| Compound | System | Theory | Remark | Initial-state In 1s core-level binding energy shift relative to the In average in the defect-free film [eV] | Initial-state chemical shift of the In 1s XPS binding energy from the same atom's defect-free value [eV] |
|---|---|---|---|---|---|
| amorphous InGaO_x (In/Ga = 1/1) | In atom (bonded to 6 O; 3.38 Å from the defect) at an O vacancy holding one H (charge -1; as H on metal; the missing O was bonded to 2 In and 2 Ga; nearest metals Ga at 1.9 Å, In at 2.1 Å, In at 2.2 Å, Ga at 2.3 Å and Ga at 3.6 Å) | DFT-r2SCAN | not checked against measurements; a learned potential made the glass; metals trap two of the electrons, and in HSE06 such forms are almost never as stable as charge +1; without the cell's charged background, about 0.2 eV higher per unit of positive charge; with the core hole its sign may differ | 0.09 | -0.21 |
| amorphous InGaO_x (In/Ga = 2/1) | In atom (bonded to 5 O; 3.20 Å from the defect) at an O vacancy holding one H (charge +1; as H on metal; the missing O was bonded to 1 In and 2 Ga; nearest metals In at 1.6 Å, Ga at 1.9 Å, Ga at 3.2 Å, In at 3.2 Å and Ga at 3.3 Å) | DFT-r2SCAN | not checked against measurements; a learned potential made the glass; includes a lasting rearrangement of the glass; without the cell's charged background, about 0.2 eV higher per unit of positive charge; with the core hole its sign may differ | -0.35 | -0.28 |